DFT results

crystal, symmetry, functional, states at the Fermi level [per eV per atom]
BaRh2P4, I4/mmm, r2SCAN, 0.45
Zn4Au4Ca3, Immm, r2SCAN, 0.41